First-principles data

Formula & Space group & System & Method & Remark & Result & lab value \\
\hline
Zr$_{4}$Si$_{3}$Ge$_{5}$ & Cm & - & LDA & - & density of states within about 0.4 eV of the Fermi level 0.311 states/eV per atom & - \\
RbH$_{2}$I & Pmmn & on the lattice of CsH2I & EV93 & - & calculated smallest direct gap 4.875 eV & - \\
ZnO & - & -3% biaxial strain in the (10-10) plane, other dimensions held & Tersoff (force field) & - & energy relative to the unstrained cell 22.34 meV/atom; mean in-plane stress, positive in tension -10.62 GPa & - \\
Cu$_{2}$InAlSe$_{4}$ & I$\bar{4}$ & -0.75% biaxial strain in the (001) plane & r²SCAN & - & energy relative to the unstrained cell 0.584 meV/atom; mean in-plane stress, positive in tension -0.550 GPa & - \\
hexagonal MoTe$_{2}$ & - & - & rev-vdW-DF2 & - & lattice constant a 3.549 Å; lattice constant c 14.10 Å; density 7.581 g/cm³; mean distance to the nearest neighbour 2.739 Å; shortest distance from Te to its first shell of neighbours 2.739 Å; longest distance from Te to its first shell of neighbours 2.739 Å & a = 3.517 Å (2H), density 7.7 g/cm³ (hexagonal, 298 K) \\
RhPdZnAl & P4mm & +3% uniaxial strain along [110], other dimensions held & PBEsol & - & lowest optical phonon at the zone centre (negative if imaginary) 108.4 cm⁻¹ & - \\
CsInBr2 & C2/c & - & LDA & doubtful: it relaxed to a cell whose proportions differ from the given one's by over 8% & mean electron effective mass 0.51 electron masses & - \\
TiCd$_{2}$ & P4/nmm & - & PBEsol & - & elastic constant C44 27.41 GPa; Drude plasma energy (mean over directions) 4.935 eV; Drude plasma energy (in the basal plane) 5.261 eV; Drude plasma energy (along c) 4.208 eV; resistivity times mean free path, ρλ (mean over directions) 14.24 10⁻¹⁶ Ω m²; resistivity times mean free path, ρλ (in the basal plane) 13.05 10⁻¹⁶ Ω m² & - \\